Simulation summary

Calculations on [Ir(C₃H₄N₂)(OH)(H₂O)₄]2+ (solvent: water) (octahedral, singlet, ligand bound by 1 ring N, protonated at ring N; ligand, in any protonation state: imidazole) with ωB97M-V/SMD//B3LYP-D4 with no outer waters yield an Ir IAO atomic charge of 1.32 e, an intrinsic atomic orbital charge on the imidazole ligand of 0.35 e, an average intrinsic atomic orbital (IAO) charge per coordinated water molecule of 0.22 e, a q_IAO(OH ligand) of -0.56 e and a maximum hydrogen IAO charge of 0.451 e. Calculations on the V_O + 2F defect close to the orthorhombic HfO₂(100)/amorphous SiO₂ interface (located 0.7 Å inside the orthorhombic HfO₂ layer from interface 1) with hybrid DFT (HSE06) (remark: one site in one model; not checked against measurements) yield a binding energy (positive if bound) relative to 2 separate atoms of interstitial F 4.6 Å into the orthorhombic HfO2 (Fermi level at the CBM of orthorhombic HfO2) of 1.32 eV. With HSE06 on r²SCAN geometries, we obtain for substitutional P on the C site at the Si core of the vacancy Frank partial in SiC (space group P6₃mc) (4H polytype, b = 1/4[0001], ξ along ⟨11-20⟩, faulted (0001) plane, lowest-energy core among those searched, 12.3 Å line length per defect) (remark: not checked against measurements) a thermodynamically stable defect charge state at the core, midgap Fermi level of 1 e and a lowest-formation-energy charge state in the bulk crystal, E_F at midgap of 1 e. Calculations on a neutral Ti vacancy (VTi) in CoTi (space group Pm3̄m) (reconstructed geometry, one Co leaves its site to form an antisite Co_Ti, μ_Ti = μ(pure Ti)) with DFT (r2SCAN) (remark: not checked against measurements; run without spin, though r2SCAN and PBEsol would make the crystal ferromagnetic; the whole cell distorts around the lone vacancy, so it may depend much on the cell's size) yield a ΔE_f of 1.05 eV. Calculations on Sc- and W-codoped o-HfO₂ (Pca2₁), Sc at 12.5% and W at 6.25% of the cation sublattice (σ = 0, Hf₂₆Sc₄W₂O₆₄ SQS (one configuration), homogeneous P reversal through Pbcm, O anions traversing the metal planes) with DFT (r2SCAN) (remark: the same calculation in r2SCAN+rVV10 missed its lab check; real films switch at far lower fields) yield a forward-switching intrinsic E_c, from the steepest gradient of the energy–polarization path of 20.2 MV/cm and an intrinsic E_c from the steepest slope of the path (backward) of 21.3 MV/cm. Calculations on the La-W pair (LaZr–WHf) in ordered Hf₀.₅Zr₀.₅O₂ (space group Pc) (polar orthorhombic phase, Hf and Zr in alternate (001) planes, charge -2, spin 3/2, about C1 symmetry, nucleus: Zr with 7 O at 2.05 to 2.22 Å, 3.48 Å from the atom with the most spin) with hybrid DFT (HSE06) (remark: not checked against measurements) yield a ⁹¹Zr nuclear quadrupole coupling constant (NQCC) of 30.0 MHz and an electric field gradient asymmetry parameter of 0.74. Calculations on Cd substituting for In (CdIn) in cubic In₂O₃ (In site with 6 O ligands, mean bond length 2.19 Å, net spin moment 2 μB when the charge is +1 and 1 μB when it is 0) with DD-r²SCAN (remark: the same atoms are lower as another defect; the host itself traps this carrier about as well) yield a (+/0) CTL above the VBM of 1.03 eV and a (+/0) CTL below the CBM of 2.49 eV. With PBEsol (partly with r²SCAN force constants) + T-matrix and Boltzmann transport, we obtain for Sr on Zn's site in ZnInGaO4 (space group R3m) (ordered model, neutral, 1e20 defects/cm³) (remark: the same calculation in r2SCAN missed its lab check; the real, disordered material conducts heat much less well) a ⟨τ_ph-def⁻¹⟩ at 0.5 THz (mass difference only) of 0.00069 ns⁻¹, a ⟨τ_ph-def⁻¹⟩ at 1 THz (mass difference only) of 0.013 ns⁻¹, a ⟨τ_ph-def⁻¹⟩ at 1.5 THz (mass difference only) of 0.084 ns⁻¹, a ⟨τ_ph-def⁻¹⟩ at 2 THz (mass difference only) of 0.43 ns⁻¹, a ⟨τ_ph-def⁻¹⟩ at 3 THz (mass difference only) of 7.1 ns⁻¹ and a ⟨τ_ph-def⁻¹⟩ at 4 THz (mass difference only) of 14 ns⁻¹. Calculations on the reaction Ni(tmeda)Cl* → Ni(tmeda)* + Cl* on Al-terminated Ni2Al3(10-11) (tmeda: tetramethylethylenediamine) with r²SCAN+rVV10//rev-vdW-DF2 (remark: this method puts whole depositions too far uphill) yield an energy of reaction with all species adsorbed separately of 0.20 eV. Calculations on a Zn atom (bonded to 4 O at 1.87 to 2.03 Å) in amorphous Ga-Zn oxide (Ga:Zn = 1:2) (defect-free, quenched sample 3) with HSE06 on r²SCAN geometries (remark: such values missed their lab check; a learned potential made the glass; the sign means little, as η is near 1) yield a zinc-67 quadrupolar coupling C_Q of -16.6 MHz. Calculations on the recoil ejection of Si2HCl3 from the surface of clean Si(100)-p(2×2) buckled-dimer surface after addition of 6.8 HCl per nm² (1.18 nm² cell, 0 K, initial velocity along the outward normal given to the whole Si₂HCl₃ unit, which is anchored by 2 Si-Si bonds and whose Si sits 3.16 Å below the top atom) with DFT (r2SCAN) (remark: this method missed its lab check on differences between elements' cohesive energies) yield a neutral Si₂HCl₃ removal energy at frozen geometry of 4.99 eV. Calculations on the vacancy-vacancy pair (VO–VO) in rutile GeO₂ (charge +1, spin 1/2, about C2h symmetry, nucleus: Ge with 4 O at 1.86 to 1.97 Å, with the most spin, mean of 2 alike) with hybrid DFT (HSE06) (remark: the isotropic part lacks core polarization) yield a germanium-73 hyperfine tensor eigenvalue closest to zero of -576 MHz, an intermediate-magnitude principal value of the ⁷³Ge hyperfine tensor of -578 MHz and a ⁷³Ge A-tensor eigenvalue of largest magnitude of -599 MHz.